Calculated properties

We ran transition-state theory on r²SCAN+rVV10 on HfCl4 adsorbed on a full inhibitor layer of benzotriazole (bound by benzotriazole + OH* → C6H4N3* + H2O; 4.2 per nm²), less one molecule per cell, on amorphous HfO$_2$ surface bearing 6.7 OH groups per nm² (lateral cell area: 1.19 nm²) (remark: not checked against measurements; it binds more strongly between the inhibitors; one patch of a glass that a learned potential made; rates may be too high at low temperature; with estimated vibrations) and found that its Arrhenius activation energy of molecular desorption at 250 °C is 1.10 eV, its log10 of the pre-exponential for desorption of the adsorbed molecule without reaction, in s⁻¹, at 250 °C is 18.8, its log10 of the rate constant for non-dissociative desorption in s⁻¹ at 150 °C is 5.7, its log10 of the rate constant for non-dissociative desorption in s⁻¹ at 250 °C is 8.2 and its log10 of the rate constant for non-dissociative desorption in s⁻¹ at 350 °C is 9.9.

When the reaction O-H* + RuCpEt(CO)2 → O-RuEt(CO)2* + CpH (RuCpEt(CO)2 = dicarbonyl(cyclopentadienyl)(ethyl)ruthenium) at a full inhibitor layer of bis(dimethylamino)dimethylsilane (bound by SiMe2(NMe2)2 + H* → SiC4H12N* + C2H7N; 2.1 per nm²) on amorphous SiO$_2$ surface bearing 4.1 OH groups per nm² (lateral cell area: 1.45 nm²) is calculated with r²SCAN+rVV10 (remark: an unconfirmed saddle; one patch of a glass that a learned potential made; the slab has a lower form), the partial charge of the reacting O atom at the transition state from Bader analysis is -1.46 e, the partial charge of the reacting H atom at the transition state from Bader analysis is 0.39 e, the partial charge of the reacting Ru atom at the transition state from Bader analysis is 0.97 e and the partial charge of the reacting C atom at the transition state from Bader analysis is -0.15 e.